Calculated properties

Calculations on an MFM capacitor at 0 V (ferroelectric: Pca21 HfO2 (111), both electrodes: N-terminated VN (111)) (6 cation planes thick, rock-salt VN strained to fit the film, abrupt single-domain model, polarization counted from cubic fluorite) with PBEsol with a finer k-mesh on r2SCAN+rVV10 geometries (remark: the same calculation in r2SCAN+rVV10 missed its lab check; the electrode is strained by up to 7.3%; an electrode reconstructed; sensitive to the k-mesh; sensitive to spin; includes any change in the interface's bonding) yield a ferroelectric modulation of the electron barrier height (polarisation away from minus towards the electrode) of -0.19 eV.